Calculated properties

Ti3AuH3 (Pm-3n) by r²SCAN => mean binding energy of the H 0.67 eV per atom, swelling with the H, against the emptied crystal 11.3 %, energy above rivals with all the H removed -109 meV per atom, energy above rivals once emptied of H -109 meV per atom, mean binding energy of H 0.67 eV
BaGaSnH (P3m1), element: H by r²SCAN => mean binding energy of the H 0.50 eV per atom, swelling with the H, against the emptied crystal 1.2 %, energy above rivals with all the H removed 9 meV per atom, size of the swelling with its H 1.2 %, mean binding energy of H 0.50 eV
Mn3SnH (Pm-3m), element: H by r²SCAN => mean binding energy of the H 0.27 eV per atom, swelling with the H, against the emptied crystal -4.4 %, energy above rivals with all the H removed -18 meV per atom, size of the swelling with its H 4.4 %, mean binding energy of H 0.27 eV